Calculated properties

Task: estimate the GFN1-xTB (tight binding) result for gallium nitride (GaN) [P42/mnm, no. 136].
Answer: energy relative to the wurtzite structure 45.70 meV/atom

Task: estimate the PET-OMat-S+D3(BJ) (machine-learned potential) result for AlN [R3m].
Answer: energy relative to the wurtzite structure 13.56 meV/atom

Q: What does rVV10 give for rock salt beryllium sulfide?
A: The energy relative to the wurtzite structure is 608.4 meV/atom.